DFT results

LC-ωPBE predicts that a Si dangling bond (back-bonded to two Ge and one O) near the HfO2/SiO2/Si0.75Ge0.25(001) interface with Si0.75Ge0.25 strained to Si (0.4 Å into the Si0.75Ge0.25 from interface 4, the lower (001) face of Si0.75Ge0.25 against SiO2, total charge 0, reaction: Si• + HF → Si-F + H) (remark: one path at one site in one model; the molecule starts bonded to another atom; the released atom ends up bonded, not free; an end point may not be fully relaxed; more than one step, with one saddle converged; the path dips below its start; not checked against measurements) has an activation barrier in the forward direction of 1.51 eV.